DFT results

With r²SCAN on r²SCAN+rVV10 geometries, we obtain for the adsorbed product of the step O-H* + ZrCp(NMe2)3 → O-Zr(C5H5)(NMe2)2* + HNMe2 on hydroxylated α-cristobalite SiO2(101) (single silanols, 4.9 OH/nm²) (surface coverage 0.61 nm⁻²) (remark: the product may have lower forms) a shift of the vacuum level by the adsorbate (relative to the adsorbate-free surface) of -0.66 eV.